First-principles data

[PET-OMAD-S (machine-learned potential)] HfBa2O4 (space group I4/mmm), P = 4 GPa: shear modulus (VRH average) = 63.20 GPa, polycrystalline Young's modulus (Hill) = 164.0 GPa, stiffness matrix element C11 = 265.8 GPa, stiffness matrix element C12 = 66.73 GPa, stiffness matrix element C13 = 79.60 GPa, stiffness matrix element C33 = 232.1 GPa
[r2SCAN+rVV10] CdI2-type hafnium diselenide: average volume per atom = 25.2 Å³ per atom